When the bcc indium metal (001) surface (thickness t = 9.3 Å) is calculated with LDA+SOC (remark: doubtful: the k-mesh, or the interpolation on it, may be too coarse), the DOS near E_F (about ±0.2 eV) is 0.475 states/eV per atom.
We ran DFT-PBE on the HfZrNbN₃ (100) surface (P2₁/m, monoclinic) (thickness t = 5.6 Å) and found that its DOS near E_F (about ±0.2 eV) is 0.558 states/eV per atom.
We ran DFT-PBEsol on fcc lanthanum metal and found that its DOS near E_F (about ±0.2 eV) is 1.774 states/eV per atom and its Fermi velocity averaged over the Fermi surface is 4.564 10⁵ m/s.
We ran DFT (LDA) on the Pt₃TeSSe₄ (010) surface (Cm, monoclinic) (thickness t = 7.6 Å) and found that its DOS near E_F (about ±0.2 eV) is 0.520 states/eV per atom.
We ran DFT (LDA) on an ultrathin sheet of niobium(IV) sulfide (P6₃mc, hexagonal) (3 monolayers) and found that its DOS near E_F (about ±0.2 eV) is 0.575 states/eV per atom.
When ordered Hf₀.₅Ti₀.₅N (P6̄m2, hexagonal) is calculated with DFT-PBE, the DOS near E_F (about ±0.2 eV) is 0.262 states/eV per atom and the Fermi velocity averaged over the Fermi surface is 4.229 10⁵ m/s.
We ran DFT-r2SCAN on the YIr₂Si₂ (100) surface (I4/mmm, tetragonal) (thickness t = 6.0 Å) (remark: doubtful) and found that its DOS near E_F (about ±0.2 eV) is 0.506 states/eV per atom.
When the TaSiAs (100) surface (P4/nmm, tetragonal) (thickness t = 5.2 Å) is calculated with rVV10, the DOS near E_F (about ±0.2 eV) is 0.809 states/eV per atom.
When the (001) surface of FeB-type MnB (Pnma) (4.1 Å film) is calculated with DFT-PBE (remark: doubtful), the DOS near E_F (about ±0.2 eV) is 0.406 states/eV per atom, the spin polarization near the Fermi level is 40.36 % and the maximum site-projected spin moment is 3.010 Bohr magnetons.
When the Pd₂HgCoO₄ (100) surface (C2/m, monoclinic) (thickness t = 11.8 Å) is calculated with DFT (LDA), the DOS near E_F (about ±0.2 eV) is 0.523 states/eV per atom.
We ran DFT-PBEsol on a (101̄0)-cut slab of TaW₂ (~8 Å slab cut parallel to {211} of the cubic parent structure, with Re occupying the outermost W sites) and found that its DOS near E_F (about ±0.2 eV) is 0.872 states/eV per atom.
When NbSTe (R3m, rhombohedral) is calculated with PBE+D3(BJ), the DOS near E_F (about ±0.2 eV) is 1.051 states/eV per atom and the Fermi velocity averaged over the Fermi surface is 2.079 10⁵ m/s.
When the (11-20) surface of GeBiTe2 (R-3m) (6.2 Å film) is calculated with BLYP (remark: doubtful), the DOS near E_F (about ±0.2 eV) is 0.544 states/eV per atom.
We ran DFT-r2SCAN on alpha-ThSi2-type strontium disilicide and found that its DOS near E_F (about ±0.2 eV) is 0.288 states/eV per atom.
When RhCo (P6̄m2, hexagonal) is calculated with DFT (LDA), the DOS near E_F (about ±0.2 eV) is 1.493 states/eV per atom, the Fermi velocity averaged over the Fermi surface is 2.992 10⁵ m/s, the spin polarization near the Fermi level is 11.05 % and the maximum site-projected spin moment is 1.671 Bohr magnetons.
We ran SCAN on an ultrathin sheet of ZrMo₂S₆ (Cm, monoclinic) (2 monolayers) and found that its DOS near E_F (about ±0.2 eV) is 0.531 states/eV per atom.